DFT results

At the r2SCAN level, Pb2CoNpO8 (Cmmm) shows a hole mass (along c) of 8.6 m_e, a hole mass (along a) of 26 m_e and a hole mass (along b) of 27 m_e.
At the r2SCAN level, ScZn3P3 (P63/mmc) shows a hole mass (in the ab plane) of 0.31 m_e and a hole mass (along c) of 0.73 m_e.
At the r2SCAN level, Ca2Sb2O2Se3 (C2/m) shows a hole mass (at 16° from the normal to the bc plane) of 0.13 m_e, a hole mass (along b) of 0.37 m_e and a hole mass (at 16° from c) of 1.4 m_e.
At the r2SCAN level, ZnBeF4 (I-4) shows a hole mass (in the ab plane) of 18 m_e and a hole mass (along c) of 16 m_e.
At the r2SCAN level, Sc2Ti2O5S2 (I4/mmm) shows a hole mass (in the ab plane) of 0.52 m_e.
According to r²SCAN+rVV10, K2NaMgBr5 (Cmc21) has a hole mass (along c) of 6.2 m_e, a hole mass (along b) of 12 m_e and a hole mass (along a) of 20 m_e.
According to r2SCAN, Nd4N2Se3 (C2/c) has a hole mass (along b) of 0.85 m_e, a hole mass (at 22° from [101]) of 1.0 m_e and a hole mass (at 15° from [10−1]) of 2.1 m_e.
At the r²SCAN+rVV10 level, SrCa2SnS4 (P2/m) shows a hole mass (at 15° from the normal to the ab plane) of 0.42 m_e, a hole mass (along b) of 0.87 m_e and a hole mass (at 15° from a) of 2.8 m_e.